Crystal & Theory & Remark & Result \\
\hline
amorphous Fe60B20Co12Ni8 & r2SCAN & a learned potential made the glass & mass density (ρ) 7.571 g/cm^3; mean coordination 12.2; mean bond length ⟨d⟩ 2.459 angstrom; formation energy per atom 0.00472 eV/atom \\
amorphous Sn63Zn26In11 oxide & r²SCAN+rVV10 & a learned potential made the glass & mass density (ρ) 6.465 g/cm^3; Young's modulus 119 GPa; average cation coordination 5.47; mean bond length ⟨d⟩ 2.059 angstrom; formation energy per atom -1.72 eV/atom \\
melt-quenched amorphous Ge27As26Te35S12 (at.%) & r²SCAN+rVV10 & a learned potential made the glass & mass density (ρ) 4.859 g/cm^3; Young's modulus 24.0 GPa; mean coordination 2.81; mean bond length ⟨d⟩ 2.532 angstrom; formation energy per atom 0.0186 eV/atom \\
melt-quenched amorphous (Al2O3)0.437(CaO)0.413(P2O5)0.151 & r²SCAN+rVV10 & a learned potential made the glass & mass density (ρ) 2.930 g/cm^3; Young's modulus 95.1 GPa; average cation coordination 4.83; mean bond length ⟨d⟩ 1.961 angstrom; formation energy per atom -3.13 eV/atom \\
amorphous Si50Al23Ti22Zr5 oxide & r²SCAN+rVV10 & a learned potential made the glass & mass density (ρ) 2.798 g/cm^3; Young's modulus 76.0 GPa; average cation coordination 4.33; mean bond length ⟨d⟩ 1.752 angstrom; formation energy per atom -3.09 eV/atom \\
melt-quenched amorphous Si26Te74 (at.%) & r²SCAN+rVV10 & a learned potential made the glass & mass density (ρ) 4.705 g/cm^3; Young's modulus 17.8 GPa; mean coordination 2.55; formation energy per atom 0.0378 eV/atom \\
amorphous In9Se91 & r²SCAN+rVV10 & a learned potential made the glass & mass density (ρ) 4.488 g/cm^3; Young's modulus 14.3 GPa; mean bond length ⟨d⟩ 2.461 angstrom; formation energy per atom -0.0370 eV/atom \\
melt-quenched amorphous (HfO2)0.587(TiO2)0.326(Ta2O5)0.087 & r²SCAN+rVV10 & a learned potential made the glass & mass density (ρ) 7.691 g/cm^3; Young's modulus 122 GPa; average cation coordination 6.10; mean bond length ⟨d⟩ 2.042 angstrom; formation energy per atom -3.47 eV/atom \\
melt-quenched amorphous Ge27As31Te42 (at.%) & r²SCAN+rVV10 & a learned potential made the glass & mass density (ρ) 5.231 g/cm^3; Young's modulus 24.8 GPa; mean coordination 2.88; mean bond length ⟨d⟩ 2.589 angstrom; formation energy per atom 0.0748 eV/atom \\
melt-quenched amorphous Si34Se66 (at.%) & r²SCAN+rVV10 & a learned potential made the glass & mass density (ρ) 3.226 g/cm^3; Young's modulus 12.9 GPa; mean coordination 2.68; mean bond length ⟨d⟩ 2.293 angstrom; formation energy per atom -0.390 eV/atom \\
melt-quenched amorphous In19Ge24Te51S6 (at.%) & r²SCAN+rVV10 & a learned potential made the glass & mass density (ρ) 5.499 g/cm^3; Young's modulus 27.2 GPa; mean coordination 3.14; mean bond length ⟨d⟩ 2.768 angstrom; formation energy per atom -0.147 eV/atom \\
melt-quenched amorphous As17Te64Se19 (at.%) & r²SCAN+rVV10 & a learned potential made the glass & mass density (ρ) 5.378 g/cm^3; Young's modulus 18.1 GPa; mean coordination 2.31; mean bond length ⟨d⟩ 2.684 angstrom; formation energy per atom 0.0897 eV/atom \\
a-Fe87B13 (at.%) & r2SCAN & a learned potential made the glass & mass density (ρ) 7.465 g/cm^3; mean coordination 12.4; mean bond length ⟨d⟩ 2.515 angstrom; formation energy per atom 0.0670 eV/atom \\
melt-quenched amorphous (In2O3)0.887(SiO2)0.113 & r²SCAN+rVV10 & a learned potential made the glass & mass density (ρ) 6.626 g/cm^3; Young's modulus 110 GPa; average cation coordination 5.51; mean bond length ⟨d⟩ 2.138 angstrom; formation energy per atom -1.87 eV/atom \\
melt-quenched amorphous Ge25Te36Se39 (at.%) & r²SCAN+rVV10 & a learned potential made the glass & mass density (ρ) 4.828 g/cm^3; Young's modulus 18.2 GPa; mean coordination 2.52; mean bond length ⟨d⟩ 2.514 angstrom; formation energy per atom -0.0772 eV/atom \\
melt-quenched amorphous (HfO2)0.633(Y2O3)0.158(Al2O3)0.108(SiO2)0.101 & r²SCAN+rVV10 & a learned potential made the glass & mass density (ρ) 6.956 g/cm^3; Young's modulus 134 GPa; average cation coordination 5.89; mean bond length ⟨d⟩ 2.097 angstrom; formation energy per atom -3.63 eV/atom \\